Calculated properties

α-cristobalite SiO2(101) with 4.9 single silanols per nm², band of the bend of OH bonded to Hf and Si (one mode per cell) at the reacting site before the step O-Hf(NEtMe)(OH)2* + H2O → O-Hf(OH)3* + HNEtMe (earlier: Hf(NEtMe)4 binds at O-H and loses NEtMe as HNEtMe, then H2O replaces the grafted group's NEtMe with OH, releasing HNEtMe (twice)), 1.6 nm² cell; rev-vdW-DF2 (remark: not checked against measurements); out-of-plane IR intensity per cell: 25 km/mol